DFT results

Formula & Space group & Case & Functional & Remark & ²⁷Al isotropic hyperfine coupling constant [MHz] & ²⁷Al dipolar hyperfine coupling b (A$_∥$ = a$_{iso}$ + 2b) [MHz] \\
\hline
wurtzite AlN & P63mc & Zn on Al's site next to interstitial H, charge -1, spin 1/2, about Cs symmetry, nucleus: Al with 4 N at 1.87 to 1.90 Å, 4.0 Å from the atom with the most spin & PBEsol on HSE06 geometries & this charge is never the stable one; the isotropic part lacks core polarization & 32.1 & 2.49 \\
α-alumina & - & point defect Co$_{\mathrm{Al}}$, charge +1, spin 1/2, about C3 symmetry, nucleus: Al with 6 O at 1.84 to 1.98 Å, 2.8 Å from the atom with the most spin, mean of 3 alike & DD-PBE0 on HSE06 geometries & the isotropic part lacks core polarization & 5.75 & 1.26 \\